{"compound": "Cd₃S₂Te", "space_group": "P3m1", "method": "DFT (PBEsol)", "shear modulus (Hill average) [GPa]": 15.12, "Young's modulus (Hill average) [GPa]": 41.36, "elastic constant C11 [GPa]": 77.10, "elastic constant C12 [GPa]": 41.66, "elastic constant C13 [GPa]": 37.01, "elastic constant C33 [GPa]": 85.19}